## Y5PS4 (space group I4/m)
r2SCAN results
real part of the relative permittivity at 633 nm: -4.5
absorptive part ε2 of the complex permittivity for 633 nm light: 1.5

## Sc3AlO (space group Cmmm)
r2SCAN results
real part of the relative permittivity at 633 nm: 3.6
absorptive part ε2 of the complex permittivity for 633 nm light: 19